Calculated properties

* Ca3GeN3 in R-3: MPB, on r2SCAN with the gap of HSE06 minimum wavelength for anomalous GVD in a waveguide 1361 nm
* InSe (indium(II) selenide) in R3m: MPB, on r2SCAN with the gap of HSE06 minimum wavelength for anomalous GVD in a waveguide 1390 nm
* Mg2O7Rb2Si2 in P-31m: MPB, on r2SCAN with the gap of HSE06 minimum wavelength for anomalous GVD in a waveguide 554 nm
* Mg3O4Zn in Pm-3m: MPB, on r2SCAN with the gap of HSE06 minimum wavelength for anomalous GVD in a waveguide 610 nm
* CaPbTe2 in I4_1/amd: MPB, on r2SCAN+rVV10 with the gap of HSE06 minimum wavelength for anomalous GVD in a waveguide 862 nm
* HgZn2S3 in Cmc21: MPB, on r2SCAN+rVV10 with the gap of HSE06 minimum wavelength for anomalous GVD in a waveguide 812 nm
* O6Sc2W in P4_2/mnm: MPB, on r2SCAN with the gap of HSE06 minimum wavelength for anomalous GVD in a waveguide 634 nm
* Ba2O6SnTi in Fm-3m: MPB, on r2SCAN with the gap of HSE06 minimum wavelength for anomalous GVD in a waveguide 638 nm
* Mg3ZnTe4 in I-42m: MPB, on r2SCAN with the gap of HSE06 minimum wavelength for anomalous GVD in a waveguide 799 nm
* N2NaTa in I-42d: MPB, on r2SCAN with the gap of HSE06 minimum wavelength for anomalous GVD in a waveguide 733 nm
* orthorhombic zirconium(IV) molybdate: MPB, on r2SCAN with the gap of HSE06 minimum wavelength for anomalous GVD in a waveguide 749 nm
* Ca3O7Zr2 in Cmcm: MPB, on r2SCAN with the gap of HSE06 minimum wavelength for anomalous GVD in a waveguide 615 nm
* α-strontium metagermanate: MPB, on r2SCAN with the gap of HSE06 minimum wavelength for anomalous GVD in a waveguide 665 nm